Task: estimate the r2SCAN+rVV10 with HSE06 band edges result for a Ba-site vacancy in CaAl2Si2-type BaMg₂As₂ (remark: further charges may be stable).
Answer: lattice relaxation energy for electron capture by the -1 charge state 0.32 eV, mean energy of the phonons coupled to electron capture by a center of charge -1 26 meV, lower bound on the Huang–Rhys factor S for electron capture in charge state -1 12.4, classical barrier for nonradiative electron capture in the -1 charge state 0.55 eV, free-to-bound emission peak (radiative electron capture, initial q = -1) 0.84 eV and emission FWHM at room temperature for electron capture in charge state -1 0.31 eV

Task: estimate the r2SCAN+rVV10 with HSE06 band edges result for a Cu-on-Ga antisite in La₂CuGaSe₅ (space group Cmc2₁) (remark: further charges may be stable).
Answer: lattice relaxation energy for electron capture by the -1 charge state 0.19 eV, mean energy of the phonons coupled to electron capture by a center of charge -1 19 meV, lower bound on the Huang–Rhys factor S for electron capture in charge state -1 9.9, classical barrier for nonradiative electron capture in the -1 charge state 0.27 eV, free-to-bound emission peak (radiative electron capture, initial q = -1) 0.46 eV and emission FWHM at room temperature for electron capture in charge state -1 0.24 eV